compound; system; functional; remark; mean Ti Born charge Z* parallel to a [e]; mean Ti BEC along b [e]; mean cc component of the Born effective charge tensor of Ti [e]; mean O Born charge Z* parallel to a [e]; mean O BEC along b [e]; mean cc component of the Born effective charge tensor of O [e]
anatase TiO2; (112) film at 0% biaxial strain, space group I41/amd, the ideal anatase cell's axes a ≤ b; PBEsol on r²SCAN+rVV10 geometries; not checked against measurements; 6.56; 6.56; 5.73; -3.28; -3.28; -2.87